First-principles data

r2SCAN+rVV10 run on orthorhombic Ca₃SbAs (Pmmn, orthorhombic) finished: electrons per atom (filled shells, Sb 5s) = 1.8, band centre from the valence band top (filled shells, Sb 5s) = -8.26 eV, electrons per atom (filled shells, Sb 5p) = 4.9, band centre from the valence band top (filled shells, Sb 5p) = -1.32 eV, electrons per atom (filled shells, As 4s) = 1.8, band centre from the valence band top (filled shells, As 4s) = -9.74 eV
r²SCAN run on orthorhombic Rh₃Te₂ (Cmcm, orthorhombic) finished: electrons per atom (filled shells, Rh 4d) = 8.4, band centre from the Fermi level (filled shells, Rh 4d) = -2.61 eV, electrons per atom (filled shells, Te 5s) = 1.7, band centre from the Fermi level (filled shells, Te 5s) = -13.03 eV, electrons per atom (filled shells, Te 5p) = 3.9, band centre from the Fermi level (filled shells, Te 5p) = -5.24 eV
r²SCAN run on monoclinic BaIr₂Si₂ (P2₁/c, monoclinic) finished: electrons per atom (filled shells, Ba 5p) = 6.0, band centre from the Fermi level (filled shells, Ba 5p) = -13.42 eV, electrons per atom (filled shells, Ir 5d) = 8.2, band centre from the Fermi level (filled shells, Ir 5d) = -3.26 eV, electrons per atom (filled shells, Si 3p) = 2.9, band centre from the Fermi level (filled shells, Si 3p) = -3.86 eV
r2SCAN+U run on K-jarosite (KFe₃(SO₄)₂(OH)₆) finished: electrons per atom (filled shells, S 3p) = 1.2, band centre from the valence band top (filled shells, S 3p) = -6.90 eV, electrons per atom (filled shells, O 2p) = 5.0, band centre from the valence band top (filled shells, O 2p) = -3.57 eV
r²SCAN run on orthorhombic V₅WMn₆ (Cmmm, orthorhombic) finished: electrons per atom (filled shells, V 3d) = 3.9, band centre from the Fermi level (filled shells, V 3d) = -1.98 eV, electrons per atom (filled shells, W 5d) = 5.1, band centre from the Fermi level (filled shells, W 5d) = -2.97 eV, electrons per atom (filled shells, Mn 3d) = 5.8, band centre from the Fermi level (filled shells, Mn 3d) = -2.52 eV
r²SCAN run on LaYPd4Sn2 (P-6m2) finished: electrons per atom (filled shells, Pd 4d) = 9.3, band centre from the Fermi level (filled shells, Pd 4d) = -3.25 eV, electrons per atom (filled shells, Sn 5s) = 1.4, band centre from the Fermi level (filled shells, Sn 5s) = -7.87 eV, electrons per atom (filled shells, Sn 5p) = 2.8, band centre from the Fermi level (filled shells, Sn 5p) = -2.90 eV
r²SCAN run on orthorhombic Ba₄B₂ON₄ (Cmce, orthorhombic) finished: electrons per atom (filled shells, Ba 5p) = 5.9, band centre from the valence band top (filled shells, Ba 5p) = -11.72 eV, electrons per atom (filled shells, B 2p) = 1.6, band centre from the valence band top (filled shells, B 2p) = -2.72 eV, electrons per atom (filled shells, O 2p) = 5.4, band centre from the valence band top (filled shells, O 2p) = -1.37 eV
r2SCAN+rVV10 run on rhombohedral Sr₂PbUS₆ (R3, rhombohedral) finished: electrons per atom (filled shells, S 3p) = 4.7, band centre from the valence band top (filled shells, S 3p) = -2.07 eV
r²SCAN run on trigonal Li₂CoAgH₆ (P3̄m1, trigonal) finished: electrons per atom (filled shells, Co 3d) = 8.0, band centre from the valence band top (filled shells, Co 3d) = -1.17 eV, electrons per atom (filled shells, Ag 4d) = 9.9, band centre from the valence band top (filled shells, Ag 4d) = -3.16 eV, electrons per atom (filled shells, H 1s) = 1.3, band centre from the valence band top (filled shells, H 1s) = -3.67 eV
r²SCAN run on cubic CeMgNi₄ (F4̄3m, cubic) finished: electrons per atom (filled shells, Ce 5d) = 3.3, band centre from the Fermi level (filled shells, Ce 5d) = -2.89 eV, electrons per atom (filled shells, Ce 4f) = 1.1, band centre from the Fermi level (filled shells, Ce 4f) = -1.22 eV, electrons per atom (filled shells, Ni 3d) = 8.9, band centre from the Fermi level (filled shells, Ni 3d) = -1.97 eV
r²SCAN run on hexagonal Pd₆ZnSb₂ (P6̄2m, hexagonal) finished: electrons per atom (filled shells, Pd 4d) = 9.4, band centre from the Fermi level (filled shells, Pd 4d) = -2.89 eV, electrons per atom (filled shells, Zn 3d) = 10, band centre from the Fermi level (filled shells, Zn 3d) = -6.90 eV, electrons per atom (filled shells, Sb 5s) = 1.6, band centre from the Fermi level (filled shells, Sb 5s) = -10.17 eV
r²SCAN run on tetragonal BaCuAuGe₂ (I4̄m2, tetragonal) finished: electrons per atom (filled shells, Ba 5p) = 6.0, band centre from the Fermi level (filled shells, Ba 5p) = -13.22 eV, electrons per atom (filled shells, Cu 3d) = 9.8, band centre from the Fermi level (filled shells, Cu 3d) = -2.84 eV, electrons per atom (filled shells, Au 5d) = 9.6, band centre from the Fermi level (filled shells, Au 5d) = -5.00 eV
r2SCAN+U run on tetragonal Cs₂BaU₂O₇ (I4/mmm, tetragonal) finished: electrons per atom (filled shells, U 5f) = 2.6, band centre from the valence band top (filled shells, U 5f) = -1.52 eV, electrons per atom (filled shells, O 2p) = 4.8, band centre from the valence band top (filled shells, O 2p) = -2.76 eV
r²SCAN run on rhombohedral Li₂Mg₃Si₂ (R3m, rhombohedral) finished: electrons per atom (filled shells, Si 3p) = 4.5, band centre from the valence band top (filled shells, Si 3p) = -2.31 eV
r2SCAN+U run on trigonal MnTaVO₆ (P3̄1c, trigonal) finished: electrons per atom (filled shells, O 2p) = 4.9, band centre from the valence band top (filled shells, O 2p) = -3.47 eV
r²SCAN run on orthorhombic indium tantalate (InTaO₄) (Cmmm, orthorhombic) finished: electrons per atom (filled shells, O 2p) = 4.9, band centre from the valence band top (filled shells, O 2p) = -2.44 eV
r2SCAN+U run on FeOF (P21) finished: electrons per atom (filled shells, Fe 3d) = 5.6, band centre from the valence band top (filled shells, Fe 3d) = -5.60 eV, electrons per atom (filled shells, O 2p) = 5.2, band centre from the valence band top (filled shells, O 2p) = -2.43 eV, electrons per atom (filled shells, F 2p) = 5.7, band centre from the valence band top (filled shells, F 2p) = -4.34 eV
r2SCAN+rVV10 run on trigonal ordered HgTe₀.₂S₀.₈ (P3m1, trigonal) finished: electrons per atom (filled shells, Hg 5d) = 10, band centre from the Fermi level (filled shells, Hg 5d) = -7.29 eV, electrons per atom (filled shells, Te 5s) = 1.9, band centre from the Fermi level (filled shells, Te 5s) = -11.48 eV, electrons per atom (filled shells, Te 5p) = 4.9, band centre from the Fermi level (filled shells, Te 5p) = -2.67 eV
r2SCAN+rVV10 run on CoThI (P-3m1) finished: electrons per atom (filled shells, I 5p) = 5.2, band centre from the Fermi level (filled shells, I 5p) = -3.78 eV
r²SCAN run on tetragonal RhAl₄Ge (I4₁/amd, tetragonal) finished: electrons per atom (filled shells, Ge 4p) = 3.2, band centre from the Fermi level (filled shells, Ge 4p) = -3.86 eV
r²SCAN run on BaPd5Bi3 (Cmcm) finished: electrons per atom (filled shells, Ba 5p) = 6.0, band centre from the Fermi level (filled shells, Ba 5p) = -14.29 eV, electrons per atom (filled shells, Pd 4d) = 9.4, band centre from the Fermi level (filled shells, Pd 4d) = -2.88 eV, electrons per atom (filled shells, Bi 6s) = 1.7, band centre from the Fermi level (filled shells, Bi 6s) = -11.48 eV
r²SCAN run on monoclinic Y₆CuSe₅ (C2/m, monoclinic) finished: electrons per atom (filled shells, Y 4d) = 2.2, electrons per atom (filled shells, Cu 3d) = 9.6, band centre from the Fermi level (filled shells, Cu 3d) = -3.44 eV, electrons per atom (filled shells, Se 4p) = 4.6, band centre from the Fermi level (filled shells, Se 4p) = -4.85 eV
r²SCAN run on tetragonal BaCa₂YPd (P4/mmm, tetragonal) finished: electrons per atom (filled shells, Ba 5p) = 6.0, band centre from the Fermi level (filled shells, Ba 5p) = -14.47 eV, electrons per atom (filled shells, Y 4d) = 2.1, band centre from the Fermi level (filled shells, Y 4d) = -1.21 eV, electrons per atom (filled shells, Pd 4d) = 9.5, band centre from the Fermi level (filled shells, Pd 4d) = -3.49 eV
r²SCAN run on α-dibismuth trimolybdenum dodecaoxide finished: electrons per atom (filled shells, O 2p) = 4.8, band centre from the valence band top (filled shells, O 2p) = -2.61 eV
r²SCAN run on Hg4SiS6 (Cc) finished: electrons per atom (filled shells, Hg 5d) = 10, band centre from the valence band top (filled shells, Hg 5d) = -6.10 eV, electrons per atom (filled shells, Si 3p) = 2.2, electrons per atom (filled shells, S 3p) = 4.9, band centre from the valence band top (filled shells, S 3p) = -2.35 eV
r²SCAN run on KPbVO4 (Pnma) finished: electrons per atom (filled shells, V 3d) = 3.0, band centre from the valence band top (filled shells, V 3d) = -3.11 eV, electrons per atom (filled shells, O 2p) = 4.9, band centre from the valence band top (filled shells, O 2p) = -2.09 eV
r²SCAN run on rhombohedral Nd₂Ir₇ (R3̄m, rhombohedral) finished: electrons per atom (filled shells, Nd 5d) = 2.2, band centre from the Fermi level (filled shells, Nd 5d) = -2.83 eV, electrons per atom (filled shells, Ir 5d) = 7.9, band centre from the Fermi level (filled shells, Ir 5d) = -3.04 eV
r2SCAN+U+rVV10 run on monoclinic CoSb₂F₈ (C2/m, monoclinic) finished: electrons per atom (filled shells, F 2p) = 5.6, band centre from the valence band top (filled shells, F 2p) = -3.90 eV
r²SCAN run on tetragonal MoCo₅Ga₄ (P4/mmm, tetragonal) finished: electrons per atom (filled shells, Ga 4p) = 2.4, band centre from the Fermi level (filled shells, Ga 4p) = -4.75 eV
r²SCAN run on monoclinic FePdCu (C2/m, monoclinic) finished: electrons per atom (filled shells, Fe 3d) = 6.6, band centre from the Fermi level (filled shells, Fe 3d) = -3.34 eV, electrons per atom (filled shells, Pd 4d) = 9.4, band centre from the Fermi level (filled shells, Pd 4d) = -3.40 eV, electrons per atom (filled shells, Cu 3d) = 9.7, band centre from the Fermi level (filled shells, Cu 3d) = -3.02 eV
r2SCAN+U run on triclinic CoAm₂O₄ (P1̄, triclinic) finished: electrons per atom (filled shells, O 2p) = 4.9, band centre from the Fermi level (filled shells, O 2p) = -4.19 eV
r2SCAN+U+rVV10 run on Rb3Cu2MnBr8 (P-3m1) finished: electrons per atom (filled shells, Br 4p) = 5.6, band centre from the Fermi level (filled shells, Br 4p) = -2.61 eV